Calculated properties

Task: estimate the RPBE//rev-vdW-DF2 result for Ru(EtCp)2 adsorbed on Ru(10-11) (remark: the same calculation in rev-vdW-DF2 missed its lab check).
Answer: energy of adsorption (negative = exothermic) 0.57 eV and formation energy relative to Ru(s), CH4(g) and H2(g) 16.56 eV

Q: What does rev-vdW-DF2//r2SCAN+rVV10 give for GeCl4 on α-cristobalite SiO2(101) with 2.4 trimethylsiloxy and 2.4 OH groups per nm² (coverage 0.61 per nm², intact) (remark: not checked against measurements; distant slab atoms move, so it may depend on the cell's size; one of several forms of this termination)?
A: The adsorption energy, defined as E(adsorbate/surface) − E(surface) − E(free adsorbate) is -0.36 eV.